formula; symmetry; case; theory; remark; result
TlAgTe; Pnma; (101) surface, ending in Tl over Tl and Te, from the bulk band edges; r²SCAN+rVV10; -; electron affinity χ 3.39 eV
Cu2ZnSi0.375Ge0.625S4; Pmn21, #31; random alloy; r²SCAN; -; formation enthalpy -0.60 eV/atom
Ca2RhCuIn; Imm2; (011) surface, ending in Ca over Rh; r²SCAN; -; E_vac − EF 3.07 eV
PtFe4W (110); F-43m, #216; outermost layer WFe2Pt, subsurface 2 Fe; r²SCAN; -; E_vac − EF 4.52 eV
NiAs-type platinum monobismuthide; -; dilute Si solute; r²SCAN; it replaces Bi; "enthalpy of dissolution per solute atom at saturation 1.32 eV; misfit volume ΔV -12.7 Å³ per solute atom"
Al3YC3 (0001); P63/mmc, #194; outermost layer half a layer of Y, subsurface C, from the bulk band edges; HSE06; -; electron affinity χ 1.32 eV
In3GaSb4; P-43m; (100) surface, ending in half a plane of In over 2 Sb; r²SCAN+rVV10; -; outward displacement of the outermost In atoms relative to the slab centre -1.37 Å
ordered Hf0.75Ti0.25Si (100); Pm, #6; outermost layer TiSi, subsurface Si; r²SCAN; -; E_vac − EF 3.98 eV
Si2CN4; Aea2, #41; N vacancy, on the 8b lattice site at 0.03, 0.09, 0.06; r²SCAN with HSE06 band edges; further charges may be stable; "zero-phonon energy for hole capture at a centre of charge 0 2.94 eV; dFC (hole capture, initial charge state 0) 1.47 eV; mean phonon energy of the q → q + 1 hole-capture transition with q = 0 69 meV; Huang–Rhys factor S (lower bound, hole capture, q = 0) 21.4; classical hole capture barrier from the configuration coordinate diagram (initial charge 0) 0.37 eV; emission maximum assuming radiative hole capture by a center of charge 0 1.47 eV"
Ti4C3N; Pm-3m, #221; dilute Ir solute; r²SCAN; "it replaces Ti; with a chemical potential of -2.0 eV for the replaced atom"; heat of solution ΔH_sol from the pure element 2.13 eV
alpha-magnesium bismuthide; P-3m1, #164; interstitial H; r²SCAN+rVV10 with HSE06 band edges; -; "(0/-) acceptor level above the valence band 0.00 eV; (0/-) acceptor level below the conduction band 0.24 eV"
TiCa2O4; Pnma, #62; La substituting for Ca, 4c (0.22, 0.25, 0.49); r²SCAN with HSE06 band edges; further charges may be stable; "unpaired-electron count n_unp at a net charge of +1 0.00; unpaired-electron count n_unp at a net charge of 0 1"